Q: What does r2SCANh give for BaGa2GeSe6 in P1?
A: The net moment is 0.00 μB/atom.

Task: estimate the r2SCAN result for Ti2VSi6 in Cmcm.
Answer: net moment 0.00 μB/atom

Task: estimate the r2SCAN result for Ti2W3As4 in P42/m.
Answer: net moment 0.00 μB/atom

Q: What does rev-vdW-DF2 give for IIrSe in C2/m?
A: The net moment is 0.00 μB/atom.